Computed values

1. single Ag interstitial in amorphous sp² BN, q = +1, mean over supercells: DFT-r2SCAN (remark: not checked against measurements; the glass is a bond-switching model) energy barrier to migrate 10 Å from the most stable site 1.57 eV
2. dissociative electron attachment to gas-phase ZrCl<sub>4</sub>(OH<sub>2</sub>) yielding Cl⁻ and ZrCl<sub>3</sub>(OH<sub>2</sub>): CCSD(T)//ωB97X-D3(BJ) (remark: not checked against measurements) 0 K thermochemical threshold energy 1.24 eV
3. amorphous indium gallium zinc oxide with an atomic ratio of In:Ga:Zn = 1:2:1, Zn atom (bonded to 4 O; 3.38 Å from the defect) at an O vacancy holding two H (charge 0; as two H on metals; the missing O was bonded to 1 In, 1 Ga and 1 Zn; nearest metals Zn at 1.8 Å, Ga at 2.1 Å, In at 2.6 Å, Ga at 3.1 Å and Ga at 3.2 Å): DFT-r2SCAN (remark: such values missed their lab check; a learned potential made the glass) C_Q(⁶⁷Zn) 43.9 MHz, η<sub>Q</sub> 0.61
4. alpha-cristobalite SiO<sub>2</sub> (101) surface carrying 4.9 × 10¹⁴ single silanols/cm², band of the symmetric C-H stretch of CH3 bonded to C (2 modes per cell) at the reacting site after the step O-HfCl3* + iPrOH → O-HfCl2(OiPr)* + HCl (earlier: HfCl4 binds at O-H and loses Cl as HCl), supercell cross-section 1.6 nm²: r2SCAN+rVV10 (remark: the product may have lower forms) bond length averaged over the stretching bonds 1.093 Å, longitudinal Cartesian force constant between the bonded atoms 29.9 eV/Å²
5. gas-phase protolysis MoO2(acac)2 + CH3OH → MoO2(CH3O)(acac) + Hacac, Hacac: acetylacetone (enol), acac: acetylacetonate: PBE0-D3(BJ)//ωB97X-D3(BJ) (remark: the same calculation in ωB97M-V missed its lab check on activation energies; the saddle lies below the separated products) activation enthalpy ΔH‡ at 298 K for the singlet pathway from isolated reactants -19.0 kJ mol⁻¹
6. hydroxylated α-Al2O3(0001), with 15.3 bridging OH per nm², C atom (in C2H5Ga; bonded to 2 H, C and Ga) of the adsorbed product of the step O-H* + O-GaEt2* → (O)2GaEt* + C2H6 (earlier: GaEt3 binds at O-H and loses Et as C2H6), coverage 0.73 per nm²: r2SCAN on r2SCAN+rVV10 geometries (remark: the product may have lower forms) ground-state Bader charge of C -0.34 e, Bader charge of C with the core hole (hole charge included) -1.15 e, increase in the adsorbate's Bader electron population with the core hole (an overestimate of the charge transfer) 0.20
7. a-In-Ga-O (cation ratio In:Ga = 1:5), O atom (bonded to 1 In and 2 Ga at 1.82 to 2.13 Å) (the 2nd highest in coupling of 3 such), quenched, defect-free, sample ID 8: DFT-r2SCAN (remark: such values missed their lab check; a learned potential made the glass) nuclear quadrupole coupling constant C_Q of ¹⁷O 4.93 MHz, η<sub>Q</sub> 0.29
8. the gas-phase reaction Hf(CH3O)3Cp + Si(OH)3(Si(OH)3) → Hf(Si(OH)3)(CH3O)2Cp + Si(OH)3(OCH3), second reactant: a molecular model of an oxygen vacancy, which is an Si-Si bond; surface modeled: silica: ωB97X-D3(BJ) reaction entropy change ΔS at 298 K and a pressure of 1 bar 6.2 J/(mol K), zero-point energy difference (products minus reactants) 2.5 kJ mol⁻¹
9. rutile O<sub>2</sub>Sn (P4<sub>2</sub>/mnm), point defect Cr<sub>Sn</sub>, charge +2, spin 1, about C2v symmetry, nucleus: O with 1 Cr at 1.88 Å and 2 Sn at 2.13 to 2.16 Å, 1.88 Å from the atom with the most spin, mean of 4 alike: r2SCAN on HSE06 geometries (remark: in a test radical the isotropic part was over 25% off the all-electron value) ¹⁷O isotropic hyperfine coupling constant 0.15 MHz, anisotropic ¹⁷O hyperfine coupling constant b (A∥ = a + 2b) -1.62 MHz
10. uncovered (110) face of molybdenum, band of the symmetric Mo-C stretch of C bonded to three Mo, O and W (mixed with the symmetric Mo-O stretch of O bonded to C and three Mo; the lower in wavenumber of 2 such; one mode per cell) at the reacting site after the step W(CO)6 → W(CO)5* + CO*, supercell cross-section 1.1 nm²: DFT-PBEsol (remark: the product may have lower forms) bond length averaged over the stretching bonds 2.301 Å
11. HCOOH* → HCO* + OH* on CH<sub>2</sub>CHCH<sub>2</sub>-precovered Ir(211) (1.8 CH<sub>2</sub>CHCH<sub>2</sub>/nm²), cell cross-section 1.09 nm^2: RPBE//rev-vdW-DF2 activation energy from the adsorbed reactant 0.58 eV, activation energy of the reverse reaction from the separately adsorbed products 1.32 eV, change in transition-state energy from the clean surface, with both energies relative to the gas 0.15 eV
12. near-interface O_i at the GaN(0001)/HfO<sub>2</sub> interface, 3.3 Å into the GaN from interface 1, the Ga face, (0001), of GaN against HfO2, bonded to 4 Ga at charge +2, bonded to 2 Ga + 1 N at charge 0, Fermi level at the VBM of GaN, against O2 molecules: HISS (remark: one site in one model; not checked against measurements) E<sub>f</sub> (q = 0) 1.61 eV
13. α-AlF<sub>3</sub>(11-20), ligand transfer F* + BCl3 → Cl* + BFCl2, which hands Cl to a top Al atom (originally bonded to 5 F), 1.39 nm^2 surface supercell: ωB97M-V//r2SCAN+rVV10 (remark: r2SCAN+rVV10 missed its lab check on barriers; a lower path may exist) reaction barrier with respect to the adsorbed reactant 0.33 eV, E<sub>TS</sub> − E<sub>separated</sub> reactants -0.96 eV, reverse barrier from the adsorbed products 0.10 eV, overall barrier including desorption (largest rise from any state to a later one) 0.92 eV
14. reaction CoCp(CO)2* → CoCp(CO)* + CO* on Co/Si-terminated CoSi(100) precovered with 6.4 Cl per nm², cell cross-section 1.56 nm^2: harmonic transition-state theory on optB88-vdW//rev-vdW-DF2 (remark: the same calculation in rev-vdW-DF2 missed its lab check on clean surfaces' barriers; the barrier may be too high, as the path starts above the reactants' lowest state; any barrier to entering the layer is left out; may be too fast, as any rise to the separated fragments isn't counted) log10 of the reactive uptake coefficient at 300 °C, excluding site blocking by the layer -3.4
15. polar orthorhombic (Pca21) HfO2 with Ca on 3.12% of the cation sites, compensating vacancies on 1.56% of the O sites and uncompensated vacancies on 3.12% of the O sites, stress-free, one quasi-random Hf31CaO61 cell, uniform polarization reversal through the tetragonal structure: r2SCAN+rVV10 volume per cation at the transition state 33.19 Å^3, calculated band gap (at the transition state) 1.79 eV
16. a-Ga-Zn-O (cation ratio Ga:Zn = 1:2), H atom (neighbours Ga at 1.65 Å (which has 3 O), Zn at 1.95 Å (3 O); nearest O at 2.82 and 2.83 Å) at an O vacancy holding two H (charge +2; as one H on metal and a hydroxyl; the missing O was bonded to 1 Ga and 3 Zn; nearest metals Ga at 1.7 Å, Zn at 2.1 Å, Zn at 2.3 Å, Zn at 2.9 Å and Ga at 3.4 Å): LAK on r2SCAN geometries (remark: such values missed their lab check, which had only other elements; a learned potential made the glass) ²H QCC (C_Q) 0.063 MHz, η<sub>Q</sub> 0.22
17. a-In-Zn-O (cation ratio In:Zn = 2:1), O atom (bonded to 4 In; 2.81 Å from the defect) at an O vacancy holding one H (charge +1; as H on metal; the missing O was bonded to 3 In and 1 Zn; nearest metals In at 1.9 Å, In at 2.3 Å, In at 2.3 Å, Zn at 2.7 Å and In at 3.3 Å): HSE06 on r2SCAN geometries (remark: such values missed their lab check; a learned potential made the glass; the sign means little, as η is near 1) nuclear quadrupole coupling constant C_Q of ¹⁷O 0.95 MHz
18. uncovered (111) face of aluminum, band of the skeletal bend at CH bonded to two C (mixed with the skeletal bend at CH bonded to Al and two C; the lower in wavenumber of 2 such; one mode per cell) at the reacting site after the step RuCp2 → Ru(C5H5)* + C5H5*, supercell cross-section 1.1 nm²: r2SCAN+rVV10 (remark: not checked against measurements; the product may have lower forms) IR intensity per cell with the field normal to the surface 0.1 km/mol
19. gas-phase dissociation WO2Et2 → W(O)Et2 + O: CCSD(T)//ωB97X-D3(BJ) (remark: not checked against measurements; a ground state's spin is unsure) BDE at 0 K 7.66 eV
20. metathesis reaction RuH(O)F<sub>3</sub> + SiH<sub>4</sub> → RuH<sub>2</sub>(O)F<sub>2</sub> + SiH<sub>3</sub>F in the gas phase: ωB97X-D3(BJ) (remark: a species has a lower, rearranged form) R_Ru–F (reacting bond in reactant 1) 1.85 Å, Mayer bond index for the Ru-F bond that reacts in the first reactant 0.79, Ru Hirshfeld charge (first reactant) 0.88 e
21. Si-I, Sb<sub>Si</sub>-C<sub>i</sub> associate, overall spin moment 0 μB when the defect charge is +1, 1 μB when it is 0: DFT-r2SCAN (remark: from an extrapolated curve; such barriers missed their lab check, and real ones can be far lower) classical hole trapping barrier from configuration-coordinate potential energy curves, defect charge 0 before capture 0.10 eV
22. h-BN (P6<sub>3</sub>/mmc), point defect V<sub>B</sub>, overall spin moment 2 μB when the defect charge is -1, 1 μB when it is -2: DFT-r2SCAN (remark: such energies were too low in their lab check) vertical transition energy for radiative electron capture, initial charge state -1 0.61 eV, vertical optical transition energy for electron ionization at q = -2 2.70 eV, vertical photoluminescence energy for hole capture at charge -2 2.08 eV, Franck-Condon photoionization energy for hole release from charge -1 4.18 eV
23. hexagonal La2O3 (P-3m1), Zr on La's site next to a vacancy of O, charge 0, spin 1/2, on the O site with 4 La at a mean 2.39 Å, about Cs symmetry, nucleus: La with 7 O at 2.37 to 2.88 Å, 3.62 Å from the atom with the most spin, mean of 2 alike: r2SCAN on HSE06 geometries (remark: this charge is never the stable one) site spin magnetisation (Voronoi-cell integration) 0.043 electrons
24. bare WC(0001), ending in W, ordered monolayer of the phosphonic acid C12H27O3P (R-PO(OH)2 → RPO3H* + ½ H2, R = dodecyl): rev-vdW-DF2 (remark: not checked against measurements; a small difference, which magnifies errors) reaction energy per additional molecule as coverage goes from 3.42 to 3.90 nm⁻² (negative if favourable) -4.5 eV, reaction energy per additional molecule as coverage goes from 3.90 to 4.55 nm⁻² (negative if favourable) -5.1 eV
25. Ta (Im-3m), Nb solute substituting for Ta at the screw dislocation with Burgers vector 1/2⟨111⟩, Burgers vector b = 1/2⟨111⟩, ξ = ⟨111⟩, linear defect density of 1 per 8.5 Å: DFT-PBEsol Nb nearest-neighbour distance at the dislocation core 2.77 Å, Löwdin Q(Nb), core site 0.05 e, separation between the most favourable binding site and the centre of the dislocation core 2.9 Å, excess Voronoi cell volume at its preferred segregation site in the solute-free core 0.6 %
26. uncovered (111) face of copper, C atom (in C6H6N; bonded to H and 2 C, and to Cu of the surface) of the adsorbed product of the step aniline → NHPh* + H* (aniline dissociates at a bond to H), surface coverage 1.14 nm⁻²: PBEsol ΔSCF on r2SCAN+rVV10 geometries (remark: not checked against measurements; the product may have lower forms) core-level C 1s binding-energy shift (relative to C bonded to H and 2 C in gaseous aniline, C-C 1.39 to 1.40 Å, after adding the adsorbate-free surface's work function) -0.74 eV
27. a-In-Ga-O (cation ratio In:Ga = 3:1), O atom (bonded to 1 In and 2 Ga at 1.84 to 2.15 Å), quenched, defect-free, sample ID 5: HSE06 on r2SCAN geometries (remark: such values missed their lab check; a learned potential made the glass) nuclear quadrupole coupling constant C_Q of ¹⁷O 5.05 MHz
28. wurtzite GaN, Al<sub>Ga</sub>-N<sub>i</sub> associate, energetically preferred configuration in each charge state: DFT-HSE06 (remark: not checked against measurements) relaxation volume for q = -1, E<sub>F</sub> at the VBM 9.2 Å^3, relaxation volume at charge -1, Fermi level at the bottom of the conduction band 3.1 Å^3, slope of defect formation energy vs. (001) biaxial tensile strain, charge state -1, Fermi level at VBM -239 meV/%, strain sensitivity of the defect formation energy under [100] uniaxial tensile stress, signed minimum over orientations (q = -1, Fermi level at VBM) -119 meV/%, max ∂E<sub>form</sub>/∂ε for [100] uniaxial stress, tension positive, maximum taken over orientations, charge state q = -1, ε<sub>F</sub> = VBM -27 meV/%
29. a-In-Ga-O (cation ratio In:Ga = 2:1), H atom (neighbours Ga at 1.67 Å (which has 4 O), In at 2.06 Å (5 O); nearest O at 2.55 and 2.74 Å; H at 2.26 Å) at an O vacancy holding two H (charge 0; as two H on metals; the missing O was bonded to 1 In and 2 Ga; nearest metals Ga at 1.9 Å, Ga at 2.0 Å, In at 2.5 Å, In at 3.1 Å and In at 3.3 Å): HSE06 on r2SCAN geometries (remark: such values missed their lab check, which had only other elements; a learned potential made the glass) ²H QCC (C_Q) 0.075 MHz, η<sub>Q</sub> 0.07
30. a shorted capacitor of polar (Pca21) Hf0.5Zr0.5O2 (111) between Ir(111) electrodes, 6 cation planes thick, ordered alloy, fcc Ir strained to fit the film, abrupt single-domain model, polarization counted from cubic fluorite, with 1/2 O added for each outermost cation at its top interface: PBEsol on r2SCAN+rVV10 geometries (remark: not checked against measurements) difference in electron barrier height averaged over both contacts (upward minus downward polarisation) -0.17 eV, energy difference between the two polarisation directions (upward minus downward) -0.54 J/m^2
31. amorphous In-Ga-Zn oxide (In:Ga:Zn = 5:1:3), O atom (bonded to 1 In and 2 Ga at 1.85 to 2.12 Å), defect-free, quenched sample 5: HSE06 on r2SCAN geometries (remark: such values missed their lab check; a learned potential made the glass) nuclear quadrupole coupling constant C_Q of ¹⁷O 5.52 MHz
32. Ti substituting for Ru at the RuAl(110)/Si-terminated 3C-SiC(111) coincidence interface, one solute atom per 1.64 nm², with SiC strained 0.8% and -1.3% to fit a 13:20 surface-cell match at 16.1° rotation: DFT-PBEsol (remark: the same calculation in r2SCAN missed its lab check; an idealized interface, with no sites tried inside the SiC) Δ(2γ_int) per solute atom in the Rice-Wang model, solute on the RuAl fracture surface (negative = embrittling) -0.43 eV